DFT results

Compound	Case	Method	Remark	ΔE = E_final − E_initial [eV]
an O vacancy near the interface of amorphous ZrO2 on amorphous Al2O3	5.4 Å into the amorphous ZrO2 from interface 1, total charge 0, reaction: the O vacancy + H2 → 2 H on its cations	r2SCAN	one path at one site in one model; the start was held apart, and is no minimum; the H2 is bound to the site; not checked against measurements	-1.61